Simulation summary

Task: estimate the HSE06 result for the PtRu₆Ta₅(001) surface (space group No. 71) (6.3 Å thick).
Answer: vacuum work function 4.81 eV

Task: estimate the PBEsol+DMFT result for S substituting for O (next to 1 Ta) in Ta2VO6 (space group C2/m) (1 in 24).
Answer: max. long-lived d moment (PM state) 2.962 μB and maximum instantaneous local moment of a d shell 3.028 μB

Task: estimate the r2SCAN result for the BeK₂O₂(010) surface (space group No. 14) (8.6 Å thick).
Answer: electron affinity χ 1.07 eV

Q: What does HSE06 give for a neutral S vacancy (next to 1 Mo and 2 W) in WMo3S2Se6 (space group Pm) (24-atom cell)?
A: The computed largest spacing between adjacent energy levels near the Fermi level is 0.834 eV and the computed ε(lowest unoccupied) − ε(highest occupied) is 0.834 eV.

Task: estimate the vdW-DF3-opt1 result for a neutral Cu interstitial in paraelectric ISSb (vs. pure elements, 24 atoms/cell) (remark: doubtful: it includes the strain energy of another functional's geometry).
Answer: E_form 1.04 eV

Task: estimate the HISS result for O-site P in CaGd₂O₄ (space group No. 227) (substituted fraction x = 1/16).
Answer: computed ε(lowest unoccupied) − ε(highest occupied) 1.694 eV, total spin magnetic moment of the cell 57 μB and maximum local spin moment 6.934 μB

Q: What does HSE06 give for InNbO₄ (space group No. 30)?
A: The computed largest spacing between adjacent energy levels near the Fermi level is 4.898 eV and the computed ε(lowest unoccupied) − ε(highest occupied) is 4.898 eV.

Q: What does PBEsol give for the IrTi₂V₂(110) surface (space group No. 139) (8.6 Å thick)?
A: The vacuum work function is 4.54 eV.

Task: estimate the PET-MAD-S 1.6 (machine-learned potential) result for the Mo₂Ta₃W₂(010) surface (space group No. 2) (11.9 Å thick) (remark: doubtful: a label or description may not fit the structure that was computed).
Answer: E_surf 3.42 J/m2

Q: What does optB88-vdW give for a neutral vacancy on the Ga sublattice (site 5 of 5) in ordered In₀.₃₇₅Ga₀.₆₂₅Se₀.₇₅S₀.₂₅ (space group No. 156) (vs. pure elements, 48 atoms/cell) (remark: doubtful: it includes the strain energy of another functional's geometry)?
A: The E_form is 2.56 eV.

Q: What does r2SCAN give for N-site O (next to 3 Hf and 3 V) in Hf₂N₄TiV (space group No. 166) (dopant: O, 6.25%)?
A: The electronic DOS in a window of about ±0.4 eV centered on the Fermi energy is 0.420 states/eV per atom, the DOS spin polarization near E_F is 15.58 %, the total spin magnetic moment of the cell is 2.659 μB and the maximum local spin moment is 0.627 μB.

Task: estimate the r²SCAN+rVV10 result for InKS (space group No. 63).
Answer: formation energy -0.99 eV atom⁻¹

Task: estimate the AM05 result for the (101) surface of LaZnPO (space group P4/nmm) (7.3 Å film).
Answer: computed direct band gap 1.232 eV
Experimentally, bulk LaZnPO (P4/nmm) has a band gap of 1.5 eV (approximate).

Task: estimate the PBEsol result for As substituting for P in Zn2SnSiP4 (space group I-4) (1 in 16).
Answer: substitution energy 0.23 eV

Q: What does GFN1-xTB (tight binding) give for S-site P (site 5 of 7) in S₇SeTaW₃ (space group No. 6) (substituted fraction x = 1/28)?
A: The electronic DOS in a window of about ±0.4 eV centered on the Fermi energy is 0.418 states/eV per atom.

Q: What does LDA give for the (001) surface of AmP (space group Fm-3m) (8.4 Å film)?
A: The electronic DOS in a window of about ±0.2 eV centered on the Fermi energy is 1.466 states/eV per atom, the DOS spin polarization near E_F is 98.48 % and the maximum local spin moment is 5.775 μB.